Computed values

Task: estimate the HSE06 on r²SCAN geometries result for an O atom (bonded to 1 In, 1 Ga and 2 Zn; 3.03 Å from the defect) at an O vacancy holding two H (charge +2; as one H on metal and a hydroxyl; the missing O was bonded to 2 In and 2 Zn; nearest metals In at 2.1 Å, In at 2.2 Å, Zn at 2.6 Å, Zn at 3.1 Å and Zn at 3.2 Å) in amorphous In-Ga-Zn oxide (In:Ga:Zn = 2:1:3) (remark: such values missed their lab check; a learned potential made the glass).
Answer: oxygen-17 quadrupolar coupling C_Q 2.16 MHz

Q: What does HSE give for a W<sub>Zr</sub> center in monoclinic zirconia in P2<sub>1</sub>/c, no. 14 (charge -1, spin 3/2, about C1 symmetry, nucleus: O with 3 Zr at 2.14 to 2.25 Å and 1 W at 2.15 Å, 2.15 Å from the atom with the most spin)?
A: The ¹⁷O isotropic hyperfine coupling constant is 1.40 MHz, the ¹⁷O anisotropic HFCC A<sub>aniso</sub> (A∥ = A<sub>iso</sub> + 2A_aniso) is 1.26 MHz, the electric quadrupole interaction constant eQV_zz/h of O-17 is -1.71 MHz, the nuclear quadrupole coupling asymmetry η is 0.31, the net spin within the atom's Voronoi cell is 0.077 electrons and the s-projected spin magnetization within the atom's PAW sphere is -0.001 electrons.

Q: What does HSE give for an As dangling bond (backed by one As, one Ga and one In) with added Cl near the interface of Al2O3 on As-terminated In0.5Ga0.5As(001) (1.3 Å into the In0.5Ga0.5As from interface 2, the lower As-terminated (001) face of In0.5Ga0.5As against Al2O3) (remark: one site in one model; a lower structure may be missing; the passivant also bonds to other atoms; the passivant doesn't stay bonded at the defect; the defect moves or rebonds away from this site; a nearby site is lower; a lower state of another sort isn't counted; this method missed its lab check)?
A: The ε(0/-1) − E<sub>VBM</sub>, In<sub>0.5</sub>Ga<sub>0.5</sub>As is 0.08 eV.

Q: What does r²SCAN+rVV10 on r²SCAN geometries give for the recoil ejection of TiH from the surface of initially bare TiN(100), then modified (added H: 8.4 per nm²) (kick along the outward normal to the group TiH as a whole, which has 4 Ti-N and 1 Ti-H bonds to the surface and whose Ti lies 2.78 Å below the highest atom, 0.71 nm² cell at 0 K) (remark: not checked against measurements)?
A: The unrelaxed removal energy of neutral TiH (all atoms fixed) is 8.14 eV.